Simulation summary

- Sc₃YGaN₅ in Imm2, orthorhombic: PBEsol formation energy per atom -1.59 eV per atom
- Ru₂As₃N in Pm, monoclinic: PET-MAD-S 1.6 (machine-learned potential) formation energy per atom 0.01 eV per atom
- Pb₄HgSe₂Te₃ in I4mm, tetragonal: PET-OMat-S (machine-learned potential) formation energy per atom -0.36 eV per atom
- ZrV₂Se₄Te₂ in P3m1, trigonal: SevenNet-l3i5 (machine-learned potential) (remark: doubtful: it includes the strain energy of another functional's geometry) formation energy per atom -0.70 eV per atom
- NiAg₇ in I4/mmm, tetragonal: PBEsol formation energy per atom 0.09 eV per atom
- TiTaNiGa₅ in P4/mmm, tetragonal: SevenNet-0 (machine-learned potential) formation energy per atom -0.24 eV per atom
- CoNi2Pt3Al6 in Pm: r²SCAN formation energy per atom -0.80 eV per atom
- V₂PdAuS₄ in P3̄1m, trigonal: PET-MAD-S 1.6 (machine-learned potential) formation energy per atom -0.86 eV per atom
- MgZn₃Hf₄N₈ in C2, monoclinic: WC (remark: doubtful: it includes the strain energy of another functional's geometry) formation energy per atom -1.29 eV per atom
- YRu in Pm-3m: PBEsol formation energy per atom -0.22 eV per atom
- YHfGe in P4/nmm, tetragonal: MACE-MPA-0 (machine-learned potential) formation energy per atom -0.68 eV per atom
- TiCo₆Ge₆ in P6/mmm, hexagonal: r²SCAN formation energy per atom -0.16 eV per atom
- AuAgCu₂In₂ in P3m1, trigonal: PET-OMat-S (machine-learned potential) formation energy per atom 0.01 eV per atom
- Sc₅RuAu₄ in P4/mmm, tetragonal: PBEsol formation energy per atom -0.79 eV per atom
- Ba₂Lu₂O₅ in Ima2, orthorhombic: MACE-MPA-0 (machine-learned potential) formation energy per atom -3.29 eV per atom
- AlBNP in C2/m: HSE06 (remark: doubtful: it includes the strain energy of another functional's geometry) formation energy per atom -0.67 eV per atom
- LiAg₂TlSe₂ in P3̄m1, trigonal: PET-OMat-S (machine-learned potential) formation energy per atom -0.42 eV per atom
- TaTiAlMo₅ in I4mm, tetragonal: PBEsol formation energy per atom -0.07 eV per atom
- Re3Fe3Ga2 in Pmmm: MACE-MPA-0 (machine-learned potential) formation energy per atom 0.12 eV per atom
- ScHf₂TiC₄ in P2/m, monoclinic: PET-OMAD-S (machine-learned potential) formation energy per atom -0.78 eV per atom
- Mg₆S₂SeTe₃ in P3m1, trigonal: PET-OMat-S (machine-learned potential) formation energy per atom -1.07 eV per atom
- ScFeCo in Imma, orthorhombic: mBEEF (remark: doubtful: it includes the strain energy of another functional's geometry) formation energy per atom -0.33 eV per atom
- CoNi2Ag3Pt6 in Pm: HSE06 (remark: doubtful: it includes the strain energy of another functional's geometry) formation energy per atom -0.12 eV per atom
- In₂GaAs₃ in Immm, orthorhombic: PBEsol formation energy per atom -0.04 eV per atom